First-principles data

| Formula | Functional | Remark | Eth (thermochemical, 0 K) [eV] |
|---|---|---|---|
| gas-phase dissociative electron attachment e⁻ + VO(OEt)3 → VO(OEt)2 + OEt⁻ | r²SCAN-D4//ωB97X-D3(BJ) | not checked against measurements | 2.27 |